Nb₂Ta₈Zr [#12], (001) slab, 21.4 Å thick film by DFT-HSE06 (remark: doubtful: it includes the strain energy of another functional's geometry) → specific surface energy 2.64 J m⁻²